DFT results

formula	space group	system	functional	remark	result
Cu2LaGe2	I4/mmm	neutral La-on-Cu antisite defect (La_Cu), 25-atom cell, μ_i = μ_i(pure element)	PET-OMAD-S (machine-learned potential)	-	energy of formation 1.6 eV
ordered Hf0.5Ti0.5GeSi	F222	(110) face, film thickness 4.3 Å	PBEsol	-	average DOS within approximately ±0.2 eV of the Fermi level 0.490 states/eV per atom
ordered Hf0.5Ti0.5SSe	Pm	-	PET-OMat-S (machine-learned potential)	doubtful: it includes the strain energy of another functional's geometry	formation energy from the elements -1.3 eV per atom
rhombohedral Sb	-	(0001) face, film thickness 7.4 Å	PBEsol	doubtful	average DOS within approximately ±0.2 eV of the Fermi level 0.101 states/eV per atom